Computed values

1. Ru2Al3 in I4/mmm, indium diffusing by the vacancy mechanism, substituting for Ru, as a complex with a vacant Ru site: PBEsol on r2SCAN geometries (remark: not checked against measurements; an upper bound; activation energies built on it missed their lab check) Em in the (001) plane 3.35 eV, upper bound on the migration barrier for three-dimensional diffusion 6.47 eV, highest saddle-point energy for solute jumps, relative to the most stable solute–vacancy pair 2.30 eV
2. amorphous indium gallium oxide with an atomic In:Ga ratio of 2:1, O atom (bonded to 2 In and 1 Ga; 3.12 Å from the defect) at an O vacancy (charge 0; the missing O was bonded to 3 In and 1 Ga; nearest metals In at 2.0 Å, In at 2.1 Å, In at 2.1 Å, Ga at 2.3 Å and Ga at 4.0 Å): r²SCAN (remark: not checked against measurements; a learned potential made the glass; it may ionize in a larger cell; with the core hole its sign may differ) initial-state O 1s core-level binding energy shift relative to the O average in the defect-free film -0.19 eV, change in the atom's initial-state O 1s binding energy on introducing the defect 0.26 eV
3. a-HfO2, initially bare, with O swapped for 2 F at 10.0 nm⁻², recoil ejection of HfF from the surface, outward-normal kick to the whole HfF group incl. shared ligands, 3 Hf-O, 2 Hf-F and 1 F-Hf bonds to the surface, Hf 3.39 Å below the highest atom, 1.19 nm² cell, 0 K, one trajectory, 18.36 eV recoil, departing fragment = kicked atoms plus ligands that stayed on them, minus any that broke away: r2SCAN molecular dynamics (remark: may be off, as the trajectory didn't conserve energy well; a learned potential made the glass) local magnetic moment of the ejected fragment (atomic spheres) at 129.86 fs 0.00 μB, local magnetic moment of the ejected fragment (atomic spheres) at 157.31 fs 0.00 μB, local magnetic moment of the ejected fragment (atomic spheres) at 187.69 fs 0.00 μB, local magnetic moment of the ejected fragment (atomic spheres) at 219.02 fs 0.00 μB, local magnetic moment of the ejected fragment (atomic spheres) at 255.69 fs 0.00 μB, local magnetic moment of the ejected fragment (atomic spheres) at 296.16 fs 0.00 μB
4. amorphous indium zinc oxide with an atomic In:Zn ratio of 5:1, O atom (bonded to 3 In; 3.26 Å from the defect) at two interstitial H from a split H2 (charge 0; as one H on metal and a hydroxyl; the metals nearest to either H are In at 1.8 Å, Zn at 2.3 Å, Zn at 2.4 Å, In at 2.8 Å and In at 2.8 Å): HSE06 on r2SCAN geometries (remark: such values missed their lab check; a learned potential made the glass) NQCC C_Q for ¹⁷O 3.60 MHz
5. cleavage of SiH3Cl* into SiH3* and Cl* on the (100) face of Co/Si-terminated CoSi predosed with 1.3 iPr-amd per square nanometre, 1.56 nm² cell, iPr-amd: N,N'-diisopropylacetamidinate: r2SCAN+rVV10//rev-vdW-DF2 (remark: the same calculation in rev-vdW-DF2 missed its lab check on clean surfaces' barriers; the barrier may be too high, as the path starts above the reactants' lowest state; the slab's lower magnetic state isn't used) Ea,rev (from separately adsorbed products) 0.86 eV, ETS relative to the gas-phase reactant -1.33 eV
6. polar orthorhombic (Pca21) ZrO2 with Sn on 6.25% of the cation sites, (001) layer strained biaxially by 0%, random alloy modelled by a single Zr30Sn2O64 SQS, no domain walls, long axis as 1 and polarization direction as 3, fluorite taken as the nonpolar reference: GGA-PBEsol (remark: not checked against measurements) elastic stiffness coefficient c11 (Voigt notation) 329 GPa, elastic stiffness coefficient c22 (Voigt notation) 367 GPa, elastic stiffness coefficient c33 (Voigt notation) 356 GPa, elastic stiffness coefficient c23 (Voigt notation) 119 GPa, elastic stiffness coefficient c13 (Voigt notation) 93 GPa, elastic stiffness coefficient c12 (Voigt notation) 129 GPa
7. zircon-type ZrSiO4, Ru(Si): r²SCAN net atomic charge of Ru from Bader analysis, defect charge state +3 2.30 e, net atomic charge of Ru from Bader analysis, defect charge state +2 2.18 e, net atomic charge of Ru from Bader analysis, defect charge state -2 1.15 e, net atomic charge of Ru from Bader analysis, defect charge state -3 0.81 e, net atomic charge of Ru from Bader analysis, defect charge state -4 0.45 e
8. bare tetragonal SrTiO3(001), SrO-ended, recoil ejection of O from the surface, kick along the outward normal to the O atom, which has 1 O-Ti and 4 O-Sr bonds to the surface and is outermost, 1.21 nm² cell at 0 K: r²SCAN O–Ti bond length to the surface before the recoil 1.93 Å, mean O-Sr bond length between it and the substrate before the kick 2.75 Å, Bader charge on the kicked O atom before the kick -1.38 e, pre-recoil average Bader net charge of the strontium atoms bonded to it 1.62 e, pre-recoil average Bader net charge of the titanium atoms bonded to it 2.23 e
9. amorphous In-Ga-Zn oxide (In:Ga:Zn = 1:3:6), Ga atom (bonded to 4 O; 3.32 Å from the defect) at an O vacancy holding one H (charge -1; as H on metal; the missing O was bonded to 1 Ga and 3 Zn; nearest metals Zn at 1.5 Å, Ga at 1.7 Å, Zn at 2.0 Å, Zn at 2.3 Å and Ga at 3.4 Å): r²SCAN (remark: such values missed their lab check; a learned potential made the glass; metals trap two of the electrons, and in HSE06 such forms are almost never as stable as charge +1) quadrupole interaction constant C_Q of the ⁷¹Ga nucleus -12.3 MHz, quadrupolar asymmetry parameter ηQ 0.53
10. aqueous cleavage of the Ga-O bond of Ga(OH)2(H2O)-OSn(OH)3 (a cluster model of an oxide of In, Ga, Zn or Sn, such as IGZO or ITO) by HF with H3O⁺, via initial addition of the incoming ligand to the metal, 1 M etchant as a preformed complex, 3 added explicit waters: LC-ωPBE-D3(BJ)/SMD//B3LYP-D4 (remark: this method missed its lab check; the change with temperature is unreliable; the metal has fewer neighbors than in many solids, so may react far more easily than its film; the metal may hold too few waters; ωB97M-V's barriers on metals are below measured ones; forms with a further bridge, which can be much lower, were left out) log10 of the pseudo-first-order Eyring rate constant per bond in s⁻¹ at 80 °C and 1 mol/L preassociated etchant 5.3
11. fourth transition state in the aqueous cleavage of the Sn-O bond of Sn(CH3)(OH)2-OSn(OH)2CH3 (a cluster model of a tin-oxo resist) by HF2⁻ with NH4⁺, 3 further explicit waters, etchant at 1 mol/L, its parts already together, a path on which the metal first binds the new group; at this point: Sn-O breaks: B3LYP-D4/C-PCM distance between the central Sn and the leaving O 2.838 Å, imag. freq. (abs. value) 93 cm-1
12. the aqueous cleavage of the Si-O bond of Si(CH3)(OH)2-OSi(OH)3 (a cluster model of a low-k organosilicate) by H3PO4 with H3O⁺, 3 further explicit waters, etchant at 1 mol/L, its parts already together, associative path: PBE0-D3(BJ)/SMD//B3LYP-D4 (remark: this method missed its lab check) Gibbs free energy of association of the separated reactants into the reactant complex at 25 °C 2.8 kJ/mol, ΔG‡(TS1) vs. separated reactants (Si–O formation + H transfer, 25 °C) 58.7 kJ/mol, G(first intermediate, adduct) − G(separated reactants) at 25 °C 45.4 kJ/mol, ΔG of TS2 vs. separated reactants (H transfer, 25 °C) 73.3 kJ/mol, Gibbs free energy of the second intermediate (adduct) relative to the separated reactants at 25 °C 73.5 kJ/mol, Gibbs free energy of TS3 (Si-O bond cleavage) relative to the separated reactants at 25 °C 81.7 kJ/mol
13. formation of AlH(CH2)(CH3) and HF from AlH(CH3)2 and a free F atom via gas-phase abstraction: ωB97X-D3(BJ) activation entropy ΔS‡ at 298 K and 1 bar for the doublet pathway from isolated reactants -128.1 J/(mol K), ΔZPVE from the separated reactants to the doublet TS -3.6 kJ/mol
14. the reaction Mo((CH3)3CN)2(N(CH3)2)2* → Mo((CH3)3CN)2(CH3NCH2)(N(CH3)2)* + H* on Mo(321) precovered with 1.8 (CH3)3CN per nm², 1.67 nm² cell: optB88-vdW//rev-vdW-DF2 (remark: the same calculation in rev-vdW-DF2 missed its lab check on clean surfaces' barriers; the clean surface's value is doubtful) ΔΔE_TS (covered − clean, each vs. gas phase) 0.95 eV
15. surface Al(C2H5)3 splitting into Al(C2H5)2 and C2H5, all adsorbed, on Al/Sc-terminated Al3Sc(111) precovered with 6.9 Br per nm², simulation cell of 1.16 nm² in the surface plane: harmonic transition-state theory on r2SCAN+rVV10//rev-vdW-DF2 (remark: the same calculation in rev-vdW-DF2 missed its lab check on clean surfaces' barriers; may be too fast, as any rise to the separated fragments isn't counted) decadic logarithm of the forward rate coefficient in s⁻¹ at 200 °C 2.0, decadic logarithm of the forward rate coefficient in s⁻¹ at 300 °C 3.8, decadic logarithm of the forward rate coefficient in s⁻¹ at 400 °C 5.1, log10 of the reactive sticking coefficient at 300 °C, neglecting site blocking by the layer -8.8
16. Si(100)-(2×1) with two H atoms per dimer, one at each end, C atom (in C12H30HfN3; bonded to 2 H, N and C; one of 6 alike) of the adsorbed product of the step Si-H* + Hf(NEt2)4 → Si-Hf(NEt2)3* + HNEt2, at a coverage of 0.85/nm²: HSE06 ΔSCF on r2SCAN+rVV10 geometries (remark: not checked against measurements; the product may have lower forms) core-level C 1s binding-energy shift (relative to C bonded to 2 H, N and C in gaseous Hf(NEt2)4, a mean over 8 such atoms) 0.07 eV
17. decomposition of Co(CH2CHCH2)(CO)3* to Co(CH2CHCH2)(CO)2* + CO* on Si-terminated CoSi2(111) with an overlayer of 16.1 Si atoms nm⁻², simulation cell of 1.49 nm² in the surface plane: rev-vdW-DF2 (remark: this method missed its lab check on clean surfaces' barriers; the barrier may be too high, as the path starts above the reactants' lowest state; only an estimate, as no saddle converged; it binds differently on the clean surface) ΔΔE_TS (covered − clean, each vs. gas phase) 0.23 eV
18. reaction Ir(C2H4)2(acac)(g) + 7 NH3(g) → Ir(s) + 7 HCN(g) + 2 CO(g) + 29/2 H2(g), acac: acetylacetonate: optB88-vdW//rev-vdW-DF2 (remark: this method missed its lab check, putting depositions too far uphill) reaction energy (electronic) 16.70 eV, reaction free energy at 200 °C with each gas at 1 bar 3.41 eV, reaction free energy at 300 °C with each gas at 1 bar 1.34 eV, reaction free energy at 400 °C with each gas at 1 bar -0.76 eV
19. reaction TiF4* → TiF3* + F* on Al-terminated γ-TiAl(110) precovered with 17.5 Al per nm², simulation cell of 1.37 nm² in the surface plane: harmonic transition-state theory on optB88-vdW//rev-vdW-DF2 (remark: the same calculation in rev-vdW-DF2 missed its lab check on clean surfaces' barriers; the saddle has no imaginary mode on a rigid slab; may be too fast, as any rise to the separated fragments isn't counted) decadic logarithm of the forward rate coefficient in s⁻¹ at 200 °C 6.0, decadic logarithm of the forward rate coefficient in s⁻¹ at 300 °C 7.3, decadic logarithm of the forward rate coefficient in s⁻¹ at 400 °C 8.3, log10 of the reaction probability per gas-surface collision at 300 °C 0.0
20. B diffusion along the Σ11 (113)[1-10] symmetric tilt grain boundary in bcc W: RPBE (remark: the same calculation in r2SCAN missed its lab check) Em(B_i) along [1-10] 2.20 eV, Em(B_i) along [33-2] 5.24 eV
21. ligand redistribution In(CH3)3(g) + BBr3(g) → In(CH3)2Br(g) + BBr2CH3(g): transition-state theory with Eckart tunneling on ωB97M-V//ωB97X-D3(BJ) (remark: not checked against measurements) high-pressure-limit log₁₀(reaction efficiency per collision) at 100 °C -8.3, high-pressure-limit log₁₀(reaction efficiency per collision) at 200 °C -7.8, high-pressure-limit log₁₀(reaction efficiency per collision) at 300 °C -7.5, high-pressure-limit log₁₀(reaction efficiency per collision) at 400 °C -7.3
22. amorphous In-Ga-Zn-O (In:Ga:Zn = 1:1:4), O atom (neighbours Ga at 1.85 Å (which has 4 O), Zn at 1.89 Å (4 O), Zn at 1.92 Å (4 O)), defect-free quenched configuration #5: LAK ΔSCF on r2SCAN geometries (remark: not checked against measurements; a learned potential made the glass) O 1s core-level binding energy shift relative to the O average in the defect-free film -0.17 eV
23. 2H-WS2 (P63/mmc) substitutionally doped with germanium to 7.7×10²⁰ cm⁻³ (2.08% of the sulfur sites), bulk layered host, neutral dopants in periodic supercell geometry, lattice held at undoped r2SCAN+rVV10 values, site sym. 3m, w/o SOC: LAK on r2SCAN+rVV10 geometries (remark: not checked against measurements; another form is close in energy, and other methods may prefer it) percentage contribution of germanium to the conduction band minimum (CBM) 1.1 %, conduction band edge spin splitting (minority minus majority) 0.036 eV
24. dissociation of adsorbed HCOOH into adsorbed HCO and adsorbed OH on Ru(0001) bearing 1.3 1,3-cyclohexadiene molecules per nm², 1.59 nm² cell, chd: 1,3-cyclohexadiene: r2SCAN+rVV10//rev-vdW-DF2 (remark: the same calculation in rev-vdW-DF2 missed its lab check on clean surfaces' barriers; the search may have missed a lower arrangement of the layer; the clean surface's cell may differ in width) ΔΔE_TS (covered − clean, each vs. gas phase) 0.00 eV